First-principles data

compound & space group & case & theory & density of electronic states g(E) within roughly 0.4 eV on either side of the Fermi level [states/eV per atom] \\
\hline
GaAlPSb & R3m, #160 & Ge substitutional on Sb (Ge$_\text{Sb}$), dopant: Ge, 14.3% & GGA-PBE & 0.121 \\